* BCaPt₃ [Pm], neutral boron self-interstitial (Bᵢ), 30-atom host supercell: r²SCAN max. displacement of host atoms 0.236 Å